DFT results

According to CCSD(T)//PBE0-D3(BJ), the gas-phase reaction ZnCl(OiPr) → ZnCl + OiPr (remark: not checked against measurements) has a BDE at 298 K of 375.8 kJ/mol. At the PBE0-D3(BJ) level, the gas-phase reaction Hf(MeCp)(OH)3 → Hf(MeCp)(OH)2 + OH (remark: not checked against measurements) shows a BDE at 298 K of 499.2 kJ/mol and a ΔrS(298 K, 1 bar) of 157 J/(mol K). According to CCSD(T)//PBE0-D3(BJ), the gas-phase reaction Ti(tBu)(NMe2)3 → Ti(NMe2)3 + tBu has a BDE at 298 K of 246.1 kJ/mol. According to r2SCAN-D4//PBE0-D3(BJ), the gas-phase reaction Ag(hfac)(CO) → Ag(hfac) + CO (hfac: hexafluoroacetylacetonato) (remark: not checked against measurements) has a BDE at 298 K of 130.2 kJ/mol. According to CCSD(T)//PBE0-D3(BJ), the gas-phase reaction SiF3I → SiF2I + F has a BDE at 298 K of 658.8 kJ/mol. At the PBE0-D3(BJ) level, the gas-phase reaction GeMe3(NEtMe) → GeMe2(NEtMe) + Me shows a BDE at 298 K of 311.0 kJ/mol and a ΔrS(298 K, 1 bar) of 164 J/(mol K). According to ωB97M(2)//PBE0-D3(BJ), the gas-phase reaction GaEt3(NHMe2) → GaEt3 + HNMe2 (remark: this method missed its lab check) has a BDE at 298 K of 88.6 kJ/mol. According to r2SCAN-D4//PBE0-D3(BJ), the gas-phase reaction SiH2(OH2) → SiH2 + H2O (remark: not checked against measurements) has a BDE at 298 K of 69.7 kJ/mol. At the ωB97M-V//PBE0-D3(BJ) level, the gas-phase reaction Mo(EtCp)2H2 → Mo(EtCp)2H + H (remark: not checked against measurements) shows a BDE at 298 K of 274.9 kJ/mol, a Gibbs free energy change of the reaction at 298 K and 1 bar of 238 kJ/mol, a Gibbs free energy change of the reaction at 500 K and 1 bar of 213 kJ/mol and a Gibbs free energy change of the reaction at 700 K and 1 bar of 187 kJ/mol. According to ωB97M-V//PBE0-D3(BJ), the gas-phase reaction GePhCl3 → GeCl3 + Ph (remark: not checked against measurements) has a BDE at 298 K of 363.2 kJ/mol, a Gibbs free energy change of the reaction at 298 K and 1 bar of 309 kJ/mol, a Gibbs free energy change of the reaction at 500 K and 1 bar of 270 kJ/mol and a Gibbs free energy change of the reaction at 700 K and 1 bar of 232 kJ/mol. At the ωB97M-V//PBE0-D3(BJ) level, the gas-phase reaction Ru(C4H6)(CO)3 → Ru(C4H6)(CO)2 + CO (C4H6: butadiene) (remark: this method missed its lab check) shows a BDE at 298 K of 159.5 kJ/mol, a Gibbs free energy change of the reaction at 298 K and 1 bar of 111 kJ/mol, a Gibbs free energy change of the reaction at 500 K and 1 bar of 77 kJ/mol and a Gibbs free energy change of the reaction at 700 K and 1 bar of 44 kJ/mol. At the ωB97M(2)//PBE0-D3(BJ) level, the gas-phase reaction Ge(SH)4 → Ge(SH)3 + SH (remark: not checked against measurements) shows a BDE at 298 K of 307.7 kJ/mol. According to r2SCAN-D4//PBE0-D3(BJ), the gas-phase reaction ScCl2(OiPr) → ScCl2 + OiPr (remark: not checked against measurements) has a BDE at 298 K of 480.9 kJ/mol. At the r2SCAN-D4//PBE0-D3(BJ) level, the gas-phase reaction Mo(CO)5(PMe3) → Mo(CO)4(PMe3) + CO (remark: this method missed its lab check) shows a BDE at 298 K of 178.1 kJ/mol. According to ωB97M(2)//PBE0-D3(BJ), the gas-phase reaction GeH2Me2 → GeHMe2 + H has a BDE at 298 K of 359.4 kJ/mol. At the r2SCAN-D4//PBE0-D3(BJ) level, the gas-phase reaction AuMe3(PF3) → AuMe3 + PF3 (remark: this method missed its lab check) shows a BDE at 298 K of 121.1 kJ/mol. At the r2SCAN-D4//PBE0-D3(BJ) level, the gas-phase reaction PMe2(NMe2) → PMe2 + NMe2 (remark: not checked against measurements) shows a BDE at 298 K of 258.3 kJ/mol. At the ωB97M-V//PBE0-D3(BJ) level, the gas-phase reaction W(CO)5(thf) → W(CO)5 + THF (thf: tetrahydrofuran) (remark: this method missed its lab check) shows a BDE at 298 K of 118.9 kJ/mol, a Gibbs free energy change of the reaction at 298 K and 1 bar of 70 kJ/mol, a Gibbs free energy change of the reaction at 500 K and 1 bar of 34 kJ/mol and a Gibbs free energy change of the reaction at 700 K and 1 bar of -1 kJ/mol. At the CCSD(T)//PBE0-D3(BJ) level, the gas-phase reaction GaCl2(hmds) → GaCl2 + hmds (hmds: bis(trimethylsilyl)amido) (remark: not checked against measurements) shows a BDE at 298 K of 398.3 kJ/mol. At the CCSD(T)//PBE0-D3(BJ) level, the gas-phase reaction MgCl(NH2) → MgCl + NH2 (remark: not checked against measurements) shows a BDE at 298 K of 347.6 kJ/mol. At the r2SCAN-D4//PBE0-D3(BJ) level, the gas-phase reaction SeCl → Se + Cl shows a BDE at 298 K of 276.3 kJ/mol. At the PBE0-D3(BJ) level, the gas-phase reaction MgF → Mg + F (remark: not checked against measurements) shows a BDE at 298 K of 429.4 kJ/mol and a ΔrS(298 K, 1 bar) of 86 J/(mol K). At the ωB97M(2)//PBE0-D3(BJ) level, the gas-phase reaction Hf(MeCp)(NH2)3 → Hf(MeCp)(NH2)2 + NH2 (remark: not checked against measurements) shows a BDE at 298 K of 429.8 kJ/mol. According to CCSD(T)//PBE0-D3(BJ), the gas-phase reaction WCl5(OH) → WCl5 + OH (remark: not checked against measurements; spin-orbit coupling is treated only roughly) has a BDE at 298 K of 276.9 kJ/mol.